{"formula": "zinc-blende indium arsenide", "case": "interstitial argon atom", "xc": "HSE06", "shortest Ar–In bond length, q = 0 [Å]": 2.81}
{"formula": "interstitial O at the asymmetric 77° grain boundary (9 -5 -4 -3)/(-3 8 -5 -7) in hcp Ru", "case": "site ranked 85 of 116 from the most stable by a learned potential, 1.09 solute atoms per nm²", "xc": "PBEsol", "remark": "not checked against measurements; may depend on the cell's size", "impurity segregation energy from the most stable site in the ruthenium bulk (negative if the impurity is bound) [eV]": -0.45}